Task: estimate the PBEsol interface lineup with HSE06 oxide band edges result for the HKMG stack (ZrN gate, 2.3 nm HfO₂, 0.7 nm SiO₂ interlayer) with 2 Al at the cap plane, 3 atom(s) missing from the O plane, 4 missing from the contact plane and 1 O present in the second plane.
Answer: effective work function 4.78 eV

Task: estimate the PBEsol interface line-up with HSE06 oxide band edges result for TiN/HfO₂/SiO₂ (t_HfO₂ = 2.9 nm, t_SiO₂ = 0.4 nm, cap plane: 1 Al + 1 Y, contact plane: 1 Pt).
Answer: effective work function 4.30 eV

Task: estimate the PBEsol interface line-up with HSE06 oxide band edges result for TiC/HfO₂ (2.1 nm)/SiO₂ (0.5 nm) gate stack with 3 vacancies in the oxygen plane, 4 vacancies in the contact plane and 3 N plus 1 O in the second plane.
Answer: effective work function 4.01 eV

Q: What does PBEsol interface line-up with HSE06 oxide band edges give for WC/HfO₂ (2.2 nm)/SiO₂ (0.75 nm) with 1 C and 2 N in the oxygen plane?
A: The effective work function is 4.39 eV.